DFT results

| formula | space group | case | method | remark | result |
|---|---|---|---|---|---|
| tetragonal Zn2Sn3Mg3O8 | P4mm | - | DFT-LDA | doubtful | hole mass (harmonic mean over directions) 2.401 m_e |
| tetragonal ordered Mg0.8Zn0.2S0.8Te0.2 | I-4 | - | SevenNet-l3i5 (machine-learned potential) | - | elastic Debye temperature 296.1 K |
| ZnMnSn | P4/nmm | on the lattice of MgMnSn | hybrid DFT (HSE06) | - | calculated band gap 0.00 eV |
| orthorhombic Y2MgO4 | Cmce | - | SevenNet-0 (machine-learned potential) | without LO-TO splitting | top optical phonon 644 cm⁻¹ |
| monoclinic VZrS4 | Cm | - | HSE06+D3(BJ) | - | energy of formation -1.32 eV per atom |
| NbAg4 | I4/m | - | DFT-LDA | - | volume 16.3 Å³ per atom |
| monoclinic Sn5Ge4Pb3 | Cm | - | PET-OMat-S (machine-learned potential) | - | shear modulus (Hill average) 18.54 GPa; Young's modulus (Hill average) 47.48 GPa; Poisson's ratio (Hill average) 0.281; longitudinal speed of sound in a polycrystal 3.143 km/s; transverse speed of sound in a polycrystal 1.736 km/s; elastic Debye temperature 178.0 K |
| trigonal Cd2CaSb2 | P-3m1 | at 2 GPa | M06-HF | - | calculated band gap 5.33 eV |
| trigonal Sn5Si2C | P3m1 | at 8 GPa | TM | - | calculated band gap 0.00 eV |
| orthorhombic GaLiSeS | I2_12_12_1 | -1.5% biaxial strain in the (001) plane | hybrid DFT (HSE06) | - | lowest optical phonon at the zone centre (negative if imaginary) 90.30 cm⁻¹ |
| tetragonal Mg2Zn | I4/mcm | - | vdW-DF-cx | without LO-TO splitting | top optical phonon 292 cm⁻¹ |
| RbCu3OSe | P3m1 | - | DFT (PBEsol) | - | mean electron mass 0.47 electron masses |